Calculated properties

K3Ce2TmS6 [C2/m]; r2SCAN+rVV10 (remark: 4f levels left out); hull distance: 9 meV/atom; density: 3.91 g/cc; total magnetization excluding the 4f moments of thulium: 0.00 μB per formula unit
monoclinic LiBa2AlO4 [P2_1/m]; r²SCAN; energy spacing of the two uppermost valence bands: 0.07 eV
tetragonal K2MnBr4Cl2 [I4/mmm]; r2SCAN+U+rVV10 shifted to the HSE06 gap; n_o(589 nm): 3.26; refractive index along the c axis at 589 nm: 2.71
wurtzite AlN; r²SCAN; dE_g/dP: 42.3 meV/GPa; computed dE_g/d ln V: -8.89 eV; computed derivative of the smallest direct gap with respect to ln V: -8.89 eV; bulk modulus: 210 GPa; vs expt.: pressure slope of the gap = 49 meV/GPa (wurtzite), bulk modulus = 205 GPa